compound  symmetry  method  magnetic moment [μB/atom]
In$_{2}$Sn$_{2}$S$_{5}$  Pmc2$_{1}$  r2SCAN+rVV10  0.00
ordered Bi$_{2}$Te$_{2.5}$Se$_{0.5}$  P2/m  rev-vdW-DF2  0.00
CoFeSe3  C2/m  r2SCAN+rVV10  0.00
ScGa3N4  Cmc21  r2SCAN meta-GGA  0.00